Calculated properties

- α-cristobalite SiO$_{2}$ (101) slab, NH$_{2}$ coverage 4.9 nm⁻², etch step (*O)3Si(NH2) + HF(g) → (*O)3SiF + NH3(g) (HF replacing NH2), 1.63 nm² cell: transition-state theory on HSE06-D3(BJ)//r²SCAN+rVV10 with a CCSD(T) cluster correction (remark: r2SCAN+rVV10 missed its lab check on barriers; the surface is metastable, as it has a lower form) log10 of the elementary-step rate per free surface site in s⁻¹ from the gas at p = 1 Torr and T = 25 °C -6.6, log10 of the elementary-step rate per free surface site in s⁻¹ from the gas at p = 1 Torr and T = 250 °C -2.8, log10 of the elementary-step rate per free surface site in s⁻¹ from the gas at p = 1 Torr and T = 600 °C -0.8, log10 of the elementary-step rate constant in s⁻¹ from the adsorbed state at T = 25 °C -5.4, log10 of the elementary-step rate constant in s⁻¹ from the adsorbed state at T = 250 °C 2.2, log10 of the elementary-step rate constant in s⁻¹ from the adsorbed state at T = 600 °C 6.2
- Ge(100)-(2×1), with one OH and one H on each dimer, and every OH on the same side of the row, etch step (*Ge)2(*GeH)Ge(OH) + H2O(g) → (*Ge)(*GeH)Ge(OH)2 + *GeH (H2O breaking the Ge-Ge back bond), at the Ge that starts bonded to O at 1.80, Ge at 2.44, Ge at 2.45 and Ge at 2.52 Å, whose 2.45 Å bond breaks, 1.28 nm² cell: transition-state theory on RPBE//r²SCAN+rVV10 (remark: r2SCAN+rVV10 missed its lab check on barriers) log10 of the elementary-step rate per free surface site in s⁻¹ from the gas at p = 1 Torr and T = 25 °C -21.3, log10 of the elementary-step rate per free surface site in s⁻¹ from the gas at p = 1 Torr and T = 250 °C -11.3, log10 of the elementary-step rate per free surface site in s⁻¹ from the gas at p = 1 Torr and T = 600 °C -5.7, log10 of the elementary-step rate constant in s⁻¹ from the adsorbed state at T = 25 °C -14.8, log10 of the elementary-step rate constant in s⁻¹ from the adsorbed state at T = 250 °C -3.3